Formula; Space group; Method; Volume [Å³ per atom]
orthorhombic Sc₄SbS₂; Cmcm; r²SCAN+rVV10; 20